Calculated properties

| compound | system | theory | remark | energy of the substitutional Ta above the most stable state of Ta there [eV] |
|---|---|---|---|---|
| Ta transport along the coincidence interface of Rh(111) with α-Al2O3(0001), Al-terminated | near-coincidence 3:1 cell, rotated through 30°, Al2O3 layer under -2.2% and -2.2% in-plane strain | DFT-r2SCAN | this method missed its lab check; an idealized interface; the cell's two interfaces act on each other across the thin layer | 0.00 |